Computed values

TASK gives H_i close to the Si(111)–Si3N4 boundary (2.4 Å into the Si from interface 2, bonded to 1 Si at charge +1, bonded to 1 Si at charge -1) (remark: one site in one model; a metastable level in HSE06; the same calculation in HSE06 missed its lab check) a thermodynamic charge-state transition energy (0/-1) from the top of the silicon valence band of 0.90 eV.